DFT results

optB88-vdW//r2SCAN+rVV10 gives the reaction Mo(NtBu)2(NMe2)2 → Mo(NtBu)2(NMe2)* + NMe2* (Mo(NtBu)2(NMe2)2 = bis(tert-butylimido)bis(dimethylamido)molybdenum) at a full inhibitor layer of ethanol (bound by EtOH → C2H5O* + ½ H2; 6.7 per nm²) on bare TiN(100) slab (1.78 nm² cell) (remark: not checked against measurements; from a constrained structure, not a true saddle) a transition-state energy relative to the separated reactants of 3.31 eV, a ΔE‡ (from the adsorbed state) of 4.17 eV and a change in transition-state energy due to the inhibitor (inhibited − uninhibited, most favorable site on each) of 5.93 eV.

optB88-vdW//r2SCAN+rVV10 predicts that the reaction [C5HF6O2]* + Ru(tmm)(CO)3 → [C5HF6O2]Ru(tmm)(CO)2* + CO (Ru(tmm)(CO)3 = tricarbonyl(trimethylenemethane)ruthenium) at a full inhibitor layer of hexafluoroacetylacetone (enol) (bound by Hhfac + NH2* → C5HO2F6* + NH3; 1.7 per nm²), less one molecule per cell, on a-Si3N4 surface bearing 4.3 NH2 groups and 4.3 NH groups per nm² (1.16 nm² cell) (remark: not checked against measurements; its edge-sharing tetrahedra may be unusually reactive; one patch of a glass that a learned potential made; the slab has a lower form) has a transition-state energy relative to the separated reactants of 0.95 eV, a ΔE‡ (from the adsorbed state) of 1.89 eV, a reaction energy to the adsorbed products, relative to the separated reactants of 0.42 eV and an overall energy change of reaction from isolated reactants to isolated products of 0.70 eV.

PBE0-D3(BJ) on r2SCAN+rVV10 geometries predicts that the reaction Si-O + NH3 → Si-NH2 + H-O of one molecule with one Si-O bond in non-crystalline Al2SiO5 (at one 1.57 Å bond picked for a low transition state, with the attacked Si bonded to 4 O, and the leaving O to 1 Si and 1 Al at an angle of 147° to the bond) (remark: barely checked against measurements; a learned potential made the glass; other bonds change too; probably about 0.2 eV too low, to judge by coupled cluster on molecules; the search is unsure in glasses with a metal; the attacked bond doesn't fully break) has a ΔE‡ (relative to the separated gas molecule and glass) of 0.67 eV.

PBE0-D3(BJ) on r2SCAN+rVV10 geometries predicts that the reaction Si-H + HCl → Si-Cl + H2 of one molecule with one Si-H bond in hydrogenated amorphous silicon carbide (SiC:H) with 42% H (modelled as Si40C44H60) (lowest found in a search over such bonds) (remark: barely checked against measurements; the glass is a bond-switching model; probably about 0.2 eV too low, to judge by coupled cluster on molecules) has a ΔE‡ (relative to the separated gas molecule and glass) of 0.70 eV.

rev-vdW-DF2//r2SCAN+rVV10 predicts that the reaction [I]* + Hf(NMe2)4 → NMe2* + [I]Hf(NMe2)3 (Hf(NMe2)4 = tetrakis(dimethylamido)hafnium) at a full inhibitor layer of iodoethane (bound by EtI → C2H5* + I*; 1.7 per nm²) on amorphous HfO2 with 6.7 OH per nm² (1.19 nm² cell) (remark: not checked against measurements; from a constrained structure, not a true saddle; one patch of a glass that a learned potential made; the constraint may raise the top) has a transition-state energy relative to the separated reactants of -0.24 eV.

optB88-vdW//r2SCAN+rVV10 predicts that the reaction Ru(PhEt)(Et-chd) → Ru(PhEt)* + Et-chd* (Ru(PhEt)(Et-chd) = (1-ethyl-1,4-cyclohexadiene)(ethylbenzene)ruthenium) on pristine Ru(0001) (1.01 nm² cell) (remark: r2SCAN+rVV10 missed its lab check on barriers; a higher saddle may lie on the way) has a transition-state energy relative to the separated reactants of -1.82 eV.

ωB97M-V//r2SCAN+rVV10 predicts that the reaction O-H* + Hf(NMe2)4 → O-Hf(NMe2)3* + HNMe2 (Hf(NMe2)4 = tetrakis(dimethylamido)hafnium) at a full inhibitor layer of HCOOH (bound by HCOOH + OH* → CHO2* + H2O; 4.1 per nm²), less one molecule per cell, on amorphous SiO2 film surface with an areal OH density of 4.1/nm² (1.45 nm² cell) (remark: not checked against measurements; from a constrained structure, not a true saddle; one patch of a glass that a learned potential made; the slab has a lower form) has a transition-state energy relative to the separated reactants of -1.02 eV and a ΔE‡ (from the adsorbed state) of 0.16 eV.

rev-vdW-DF2 on r2SCAN+rVV10 geometries gives the reaction B-N + H2 → B-H + H-N of one molecule with one B-N bond in a-BN (sp²) (at one 1.51 Å bond picked for a low transition state and for a low product, with the attacked B bonded to 3 N, and the leaving N to 3 B at angles of 105° and 135° to the bond) (remark: barely checked against measurements; the glass is a bond-switching model; probably about 0.2 eV too low, to judge by coupled cluster on molecules; the highest of 3 saddles) a ΔE‡ (relative to the separated gas molecule and glass) of 1.12 eV and an activation energy E_a from the lowest-energy pre-reaction state at the bond of 0.99 eV.